Simulation summary

With r2SCAN, we obtain for CdCoSnSe4 (I-4) (remark: not the ground state) an E_form of -0.47 eV/atom.
Calculations on Fr5CuO2Te (P4/mmm) (-3% biaxial strain in the (110) plane) with HISS (remark: without LO-TO splitting) yield a highest-frequency Γ mode without LO–TO splitting of 640 1/cm.
Calculations on GaAl2P3 (P3m1) (+1% uniaxial strain along [0001]) with PBEsol yield a calculated electronic band gap of 1.40 eV.
Calculations on YRhTe (F-43m) with WC yield a volume of 22.4 A^3/atom.
With r2SCAN+D3(BJ), we obtain for ordered Cd0.2Hg0.6Zn0.2S (R3m) an electron band mass of 0.06 mₑ.
With HSE06, we obtain for rutile SnO2 (P42/mnm) a calculated electronic band gap of 2.93 eV. As measured, SnO2 (P42/mnm) has a band gap of 3.5 eV (n-type electrode).
Calculations on SrNiO3 (P63mc) with PET-MAD-S 1.6 (machine-learned potential) yield a single-crystal elastic constant C11 of 170.9 GPa, a single-crystal elastic constant C12 of 58.65 GPa, a single-crystal elastic constant C13 of 8.09 GPa, a single-crystal elastic constant C33 of 251.0 GPa and a single-crystal elastic constant C44 of -3.20 GPa.
Calculations on As4S3O (P1) (+3% biaxial strain in the (001) plane, other dimensions held) with PET-OMAD-S+D3(BJ) (machine-learned potential) yield a lowest Γ-point phonon frequency excluding acoustic modes (imaginary reported as negative) of 24.80 1/cm.
With rVV10, we obtain for C3ClN (P21/m) (remark: without LO-TO splitting) a highest-frequency Γ mode without LO–TO splitting of 2241 1/cm.
With LDA, we obtain for In2SrCl2Br2 (C2/m) a volume of 29.8 A^3/atom.
Calculations on Ga2NP (R3m) (+3% biaxial strain in the (0001) plane, other dimensions held) with PBEsol yield a lowest Γ-point phonon frequency excluding acoustic modes (imaginary reported as negative) of 68.37 1/cm.
Calculations on ordered Cs0.5Rb0.5GeF3 (Pm) with DD-r2SCANH yield a calculated electronic band gap of 6.86 eV.
With r2SCAN, we obtain for Ca4Pt2FeNiN2 (I4/mmm) (+1.6% biaxial strain in the (001) plane, other dimensions held) a lowest Γ-point phonon frequency excluding acoustic modes (imaginary reported as negative) of 30.98 1/cm.
Calculations on CaZn3S2Se2 (Amm2) with HSE06 yield an electron band mass of 0.19 mₑ.
Calculations on ordered HgSe0.5Te0.5 (Pmc21) with r2SCAN yield a volume of 32.5 A^3/atom.
Calculations on CoPt2 (Immm) with HSE06 (remark: doubtful: the run may have ended in a false, metastable or unconverged electronic or spin state) yield a density of electronic states g(E) within roughly 0.2 eV on either side of the Fermi level of 0.502 states/eV per atom, a near-EF spin polarization of -35.64 % and a largest atomic spin magnetic moment of 2.445 μ_B.